Calculated properties

triclinic CuZn3InS5 (space group P1, triclinic)
functional: r2SCAN meta-GGA
Froehlich coupling parameter of the electron polaron: 0.414
electron polaron binding energy: 16 meV
electron polaron effective mass: 0.20 m_e
hole Fröhlich coupling constant: 1.12
binding energy of the hole polaron: 44 meV
⟨ħω_LO⟩: 39 meV

monoclinic NiVO4 (space group C2/m, monoclinic)
functional: r2SCAN+U
percent change in lattice parameter a per 1% change in volume: 0.13
axial strain εb (%) at a volume strain of 1%: 0.10
percent change in lattice parameter c per 1% change in volume: 0.72

monoclinic BaZnTi2O6 (space group C2/c, monoclinic)
functional: HSE06 hybrid DFT
optical permittivity ε_opt: 3.53
refractive index n: 1.88
Δn: 0.075
reflectivity below the band gap: 0.093
high-frequency polarizability α∞: 16.8 Å³ per formula unit

tetragonal Sr4Al6MoO16 (space group I-4m2, tetragonal)
functional: r2SCAN meta-GGA
average electronic contribution to the dielectric constant: 2.65

monoclinic Ag2CdP2S6 (space group C2/c, monoclinic)
functional: r2SCAN+rVV10
square root of the per-axis mean-square displacement (MSD) of Ag at 0 K: 0.056 Å
square root of the per-axis mean-square displacement (MSD) of Cd at 0 K: 0.047 Å
square root of the per-axis mean-square displacement (MSD) of P at 0 K: 0.047 Å
square root of the per-axis mean-square displacement (MSD) of S at 0 K: 0.055 Å

rhombohedral CsClO3 (space group R3m, rhombohedral)
functional: r2SCAN meta-GGA
Froehlich coupling parameter of the electron polaron: 7.04
hole Fröhlich coupling constant: 10.8
⟨ħω_LO⟩: 24 meV

rhombohedral ordered Ga0.5Al0.5Sb0.5As0.5 (space group R3m, rhombohedral), at 300 K
functional: r2SCAN+rVV10
phonon thermal conductivity in the a direction inside one 100 nm grain: 12 W/m·K
lattice contribution to the thermal conductivity along b within one grain of size 100 nm: 12 W/m·K
lattice thermal conductivity κL of an individual 100 nm crystallite along the c axis: 10 W/m·K

Sr2NiRhO6 (space group I4/m), at 300 K
functional: r2SCAN+U
cubic force at classical thermal amplitudes (% of harmonic): 17
percentage contribution of four-phonon processes to the scattering of heat-carrying phonons: 20
coherence contribution to lattice thermal conductivity in percent: 19

orthorhombic Ba2Bi2O7 (space group Imma, orthorhombic)
functional: r2SCAN meta-GGA
O a-axis RMS displacement at 298 K: 0.090 Å
square root of the b-axis mean-square displacement of O at 298 K: 0.102 Å
rms thermal displacement of O atoms parallel to c at 298 K: 0.096 Å

monoclinic LiCa2SiN3 (space group P2_1/c, monoclinic), mobile holes (h⁺)
functional: r2SCAN + spin-orbit coupling
Seebeck coefficient S at T = 900 K and doping concentration 1e+18 cm⁻³: 828 uV/K
Seebeck coefficient S at T = 900 K and doping concentration 1e+19 cm⁻³: 630 uV/K
Seebeck coefficient S at T = 900 K and doping concentration 1e+20 cm⁻³: 432 uV/K
Seebeck coefficient S at T = 900 K and doping concentration 1e+21 cm⁻³: 232 uV/K

post-aragonite BaCO3
functional: r2SCAN meta-GGA
largest phonon frequency in the Brillouin zone: 1536 cm-1
maximum ωLO(Γ): 1536 cm-1
first moment of the normalized phonon density of states: 507 cm-1
first-moment Debye temperature: 972 K
largest phonon DOS gap: 409 cm-1
zero-point energy: 94.2 meV/atom

zircon-type PrVO4
functional: r2SCAN meta-GGA
average electronic contribution to the dielectric constant: 3.90
⟨ε_static⟩: 10.4
average polar phonon energy: 60 meV
average phonon energy ⟨ħω⟩: 47 meV

monoclinic ordered Rb0.5K0.5TlO (space group Cm, monoclinic), at 300 K
functional: r2SCAN meta-GGA
κph: 1.6 W/m·K
κL (isotopically pure): 1.6 W/m·K
phonon thermal conductivity for a grain size of 100 nm: 1.3 W/m·K
lattice contribution to the thermal diffusivity: 1.0 mm²/s
volumetric heat capacity at constant volume: 1.58 MJ/(m³ K)
heat-capacity-weighted anharmonic linewidth-to-frequency ratio in percent: 5.7

orthorhombic BaMg2Ti2O7 (space group Imm2, orthorhombic)
functional: r2SCAN meta-GGA
remark: has imaginary modes
most imaginary phonon frequency: -155 cm-1
largest phonon frequency in the Brillouin zone: 796 cm-1
maximum ωLO(Γ): 783 cm-1

orthorhombic Bi3InO7 (space group C222_1, orthorhombic)
functional: r2SCAN meta-GGA
bulk modulus of elasticity: 117 GPa

tetragonal Ag2AlBO4 (space group I-4, tetragonal), at 600 K
functional: r2SCAN meta-GGA
phonon thermal conductivity in the a direction inside one 100 nm grain: 1.6 W/m·K
lattice contribution to the thermal conductivity along b within one grain of size 100 nm: 1.6 W/m·K
lattice thermal conductivity κL of an individual 100 nm crystallite along the c axis: 1.5 W/m·K

monoclinic ScSe2 (space group C2/m, monoclinic)
functional: HSE06 + spin-orbit coupling
σ/τ in the direction of maximum conductivity at zero doping and T = 600 K: 0.0016 ×10¹⁸ per Ω m s
σ/τ in the direction of maximum conductivity at zero doping and T = 900 K: 0.049 ×10¹⁸ per Ω m s
second-largest principal value of intrinsic σ/τ at 600 K: 0.0016 ×10¹⁸ per Ω m s
second-largest principal value of intrinsic σ/τ at 900 K: 0.047 ×10¹⁸ per Ω m s
σ/τ (no doping, third principal direction, T = 600 K): 0.00037 ×10¹⁸ per Ω m s
σ/τ (no doping, third principal direction, T = 900 K): 0.012 ×10¹⁸ per Ω m s

trigonal RbBa2Bi3O9 (space group P-3m1, trigonal)
functional: r2SCAN meta-GGA
remark: has imaginary modes; may be too low, without LO-TO splitting
largest phonon frequency in the Brillouin zone: 508 cm-1

triclinic CrNbF6 (space group P-1, triclinic)
functional: r2SCAN+U
first moment of the normalized chromium partial phonon density of states: 236 cm-1
first moment of the normalized niobium partial phonon density of states: 244 cm-1
first moment of the normalized fluorine partial phonon density of states: 282 cm-1

ZnBeS2 (space group P-4m2), electrons
functional: r2SCAN + spin-orbit coupling
peak thermoelectric power factor per relaxation time at 300 K for a thermopower magnitude of 100 μV/K or more: 8.1 ×10¹⁰ W/(m K² s)

rhombohedral Ba4NiO6 (space group R-3c, rhombohedral)
functional: r2SCAN+U
remark: without LO-TO splitting
top zone-centre optical mode: 487 cm-1

monoclinic V2O5 (space group Cc, monoclinic), mobile holes (h⁺)
functional: r2SCAN + spin-orbit coupling
Seebeck coefficient S at T = 600 K and doping concentration 1e+18 cm⁻³: 759 uV/K
Seebeck coefficient S at T = 600 K and doping concentration 1e+19 cm⁻³: 560 uV/K
Seebeck coefficient S at T = 600 K and doping concentration 1e+20 cm⁻³: 363 uV/K
Seebeck coefficient S at T = 600 K and doping concentration 1e+21 cm⁻³: 170 uV/K

orthorhombic SrGe2O5 (space group Cmce, orthorhombic), at 300 K
functional: r2SCAN meta-GGA
κph: 2.9 W/m·K
κL (isotopically pure): 3.0 W/m·K
phonon thermal conductivity for a grain size of 100 nm: 2.5 W/m·K
lattice contribution to the thermal diffusivity: 1.1 mm²/s
volumetric heat capacity at constant volume: 2.68 MJ/(m³ K)
heat-capacity-weighted anharmonic linewidth-to-frequency ratio in percent: 2.6

orthorhombic Ba2Ge5N8 (space group Pmn2_1, orthorhombic), electron carriers
functional: r2SCAN + spin-orbit coupling
Seebeck coefficient S at T = 300 K and doping concentration 1e+18 cm⁻³: -335 uV/K
Seebeck coefficient S at T = 300 K and doping concentration 1e+19 cm⁻³: -153 uV/K
Seebeck coefficient S at T = 300 K and doping concentration 1e+20 cm⁻³: -43 uV/K

α-KHF2 (space group I4/mcm, tetragonal), electron carriers
functional: r2SCAN + spin-orbit coupling
Seebeck coefficient S at T = 300 K and doping concentration 1e+18 cm⁻³: -422 uV/K
Seebeck coefficient S at T = 300 K and doping concentration 1e+19 cm⁻³: -230 uV/K
Seebeck coefficient S at T = 300 K and doping concentration 1e+20 cm⁻³: -77 uV/K

monoclinic KNaZnO2 (space group C2/c, monoclinic)
functional: r2SCAN meta-GGA
Froehlich coupling parameter of the electron polaron: 3.09
electron polaron binding energy: 116 meV
electron polaron effective mass: 0.71 m_e
hole Fröhlich coupling constant: 8.90
⟨ħω_LO⟩: 36 meV

orthorhombic InAsS3 (space group Pnma, orthorhombic), at 300 K
functional: r2SCAN+rVV10
κL along b: 3.3 W/m·K

rhombohedral Sr3(AsO4)2 (space group R-3m, rhombohedral), electron carriers
functional: HSE06 + spin-orbit coupling
Seebeck coefficient S at T = 300 K and doping concentration 1e+18 cm⁻³: -377 uV/K
Seebeck coefficient S at T = 300 K and doping concentration 1e+19 cm⁻³: -189 uV/K
Seebeck coefficient S at T = 300 K and doping concentration 1e+20 cm⁻³: -57 uV/K

orthorhombic CuAsS2 (space group Pnma, orthorhombic)
functional: r2SCAN + spin-orbit coupling
remark: The undoped crystal's own electrons and holes change the coefficient by 10 μV/K or more up to 10¹⁹ per cm³ at 600 K and up to 10²⁰ at 900 K, and the second set's often at heavier doping and lower temperature too. Those values, of which some even have their sign reversed, hang on the gap, and on giving electrons and holes the same relaxation time. r2SCAN usually makes a gap too narrow. HSE06 gives these bands a gap of 1.15 eV
relaxation-time-normalized electrical conductivity of the undoped crystal parallel to the c axis at 300 K: 8.3e-05 ×10¹⁸ per Ω m s
relaxation-time-normalized electrical conductivity of the undoped crystal parallel to the c axis at 600 K: 0.021 ×10¹⁸ per Ω m s
relaxation-time-normalized electrical conductivity of the undoped crystal parallel to the c axis at 900 K: 0.15 ×10¹⁸ per Ω m s

hexagonal Y3Mg3IrCuAl (space group P-6, hexagonal)
functional: PBEsol + spin-orbit coupling
a-axis plasma energy: 2.4 eV
c-axis plasma frequency: 4.0 eV

trigonal Mg2ZnAs2 (space group P3m1, trigonal)
functional: r2SCAN meta-GGA
single-crystal elastic constant C11: 123 GPa
single-crystal elastic constant C12: 47.0 GPa
single-crystal elastic constant C13: 32.3 GPa
single-crystal elastic constant C33: 105 GPa
single-crystal elastic constant C44: 23.5 GPa
single-crystal elastic constant C14: -9.6 GPa

rhombohedral RuSiP3O11 (space group R-3c, rhombohedral)
functional: r2SCAN meta-GGA
phonon free energy at 50 K: 101 meV/atom
phonon free energy at 100 K: 100 meV/atom
phonon free energy at 200 K: 94 meV/atom
phonon free energy at 298 K: 82 meV/atom
phonon free energy at 600 K: 16 meV/atom
phonon free energy at 1000 K: -121 meV/atom